DFT results

HSE run on rutile titanium(IV) oxide [P4_2/mnm], fluorine substituting for oxygen (F_O), charge 0, spin 1/2, about Cs symmetry, nucleus: Ti with 5 O at 1.98 to 2.04 Å and 1 F at 2.08 Å, with the most spin (remark: hardly checked against measurements for such a metal; the orbital term is left out, and may be large) finished: axial ⁴⁷Ti hyperfine coupling b (A∥ = a + 2b) = 14.6 MHz